At the r2SCAN+rVV10 level, β-InSe (remark: doubtful: it includes the strain energy of another functional's geometry) shows a formation energy of -0.65 eV/atom. Experimentally, InSe (rhombohedral, R3m) has a formation enthalpy of -118 kJ/mol (298 K). According to DFT (LDA), Ag2AlCu (010) [Cm] (thickness t = 7.4 Å) has a work function of 4.33 eV. At the DFT-PBE level, a neutral In vacancy (site 1 of 2) in AlGaInN3 [Cm] (simulation box of 24 atoms) shows a mean outward shift of the defect site's first shell of neighbours of 0.102 Å and a largest shift of a host atom of 0.159 Å. According to DFT-PBEsol, NbO10TaV2 [Pm] has a calculated widest gap near the Fermi level of 1.650 eV and a calculated gap between filled and empty levels of 1.650 eV.